Calculated properties

am-InGaZnO4, In atom (bonded to 5 O; 3.82 Å from the defect) at interstitial H (charge -1; as H on metal; nearest metals Zn at 1.6 Å, Zn at 1.8 Å, In at 2.7 Å, In at 2.7 Å and Zn at 3.2 Å)
functional: LAK on r2SCAN geometries
remark: such values missed their lab check, which had only other elements; a learned potential made the glass; usually not the lowest form at this charge; includes a lasting rearrangement of the glass
nuclear quadrupole interaction constant C_Q(¹¹⁵In): 255 MHz

amorphous InGaO_x (In/Ga = 3/1), In atom (with a share of the trapped electrons; neighbours O at 2.19, 2.20, 2.25, 2.27 and 2.29 Å; nearest metal In at 3.04 Å; 1.97 Å from the defect) at an O vacancy (charge 0; the missing O was bonded to 3 In; nearest metals In at 1.7 Å, In at 2.0 Å, In at 2.1 Å, In at 3.7 Å and In at 3.7 Å)
functional: LAK on r2SCAN geometries
remark: such values missed their lab check, which had only other elements; a learned potential made the glass; the structure isn't a minimum in HSE06; it may ionize in a larger cell
nuclear quadrupole interaction constant C_Q(¹¹⁵In): 117 MHz
asymmetry parameter η of the electric field gradient tensor: 0.73

amorphous In-Ga-Zn oxide (In:Ga:Zn = 4:2:3), In atom (bonded to 6 O; 3.13 Å from the defect) at interstitial H (charge -1; as a hydroxyl; nearest metals Zn at 2.3 Å, Zn at 2.3 Å, Zn at 2.5 Å, In at 2.7 Å and In at 3.1 Å)
functional: LAK on r2SCAN geometries
remark: such values missed their lab check, which had only other elements; a learned potential made the glass; it may ionize in a larger cell; metals trap two of the electrons, and in HSE06 such forms are almost never as stable as charge +1
nuclear quadrupole interaction constant C_Q(¹¹⁵In): 215 MHz

amorphous 10:1:1 indium-gallium-zinc oxide, In atom (bonded to 5 O at 2.01 to 2.23 Å), sample 3, generated by quenching, no defect introduced
functional: LAK on r2SCAN geometries
remark: such values missed their lab check, which had only other elements; a learned potential made the glass; the sign means little, as η is near 1
nuclear quadrupole interaction constant C_Q(¹¹⁵In): 160 MHz

amorphous 3:1:2 indium-gallium-zinc oxide, In atom (bonded to 6 O; 3.55 Å from the defect) at an O vacancy holding one H (charge +1; as H on metal; the missing O was bonded to 3 In and 1 Zn; nearest metals Zn at 1.7 Å, In at 2.2 Å, In at 2.5 Å, In at 2.6 Å and In at 3.4 Å)
functional: LAK on r2SCAN geometries
remark: such values missed their lab check, which had only other elements; a learned potential made the glass; includes a lasting rearrangement of the glass
nuclear quadrupole interaction constant C_Q(¹¹⁵In): -84 MHz

amorphous 4:1:1 indium-gallium-zinc oxide, In atom (bonded to 6 O at 2.08 to 2.37 Å), sample 2, generated by quenching, no defect introduced
functional: HSE06 on r2SCAN geometries
remark: such values missed their lab check, which had only other elements; a learned potential made the glass; the sign means little, as η is near 1
nuclear quadrupole interaction constant C_Q(¹¹⁵In): 253 MHz

amorphous InGaO_x (In/Ga = 1/1), In atom (bonded to 6 O; 3.30 Å from the defect) at an O vacancy holding two H (charge 0; as two H on metals; the missing O was bonded to 1 In and 2 Ga; nearest metals Ga at 1.8 Å, In at 2.1 Å, Ga at 2.9 Å, Ga at 3.0 Å and Ga at 3.3 Å)
functional: r2SCAN
remark: such values missed their lab check, which had only other elements; a learned potential made the glass; includes a lasting rearrangement of the glass
nuclear quadrupole interaction constant C_Q(¹¹⁵In): 276 MHz
asymmetry parameter η of the electric field gradient tensor: 0.72

am-In2O3, In atom (bonded to 6 O at 2.08 to 2.37 Å), sample 1, generated by quenching, no defect introduced
functional: HSE06 on r2SCAN geometries
remark: such values missed their lab check, which had only other elements; a learned potential made the glass
nuclear quadrupole interaction constant C_Q(¹¹⁵In): -203 MHz

amorphous 1:3:2 indium-gallium-zinc oxide, In atom (with a share of the trapped electrons; neighbours O at 2.11, 2.19 and 2.33 Å; nearest metal Ga at 2.99 Å; 2.05 Å from the defect) at an O vacancy holding one H (charge -1; as H on metal; the missing O was bonded to 2 In and 1 Ga; nearest metals Ga at 1.8 Å, In at 1.8 Å, In at 2.0 Å, Ga at 3.2 Å and Ga at 3.2 Å)
functional: r2SCAN
remark: such values missed their lab check, which had only other elements; a learned potential made the glass; it may ionize in a larger cell; metals trap two of the electrons, and in HSE06 such forms are almost never as stable as charge +1
nuclear quadrupole interaction constant C_Q(¹¹⁵In): -337 MHz
asymmetry parameter η of the electric field gradient tensor: 0.47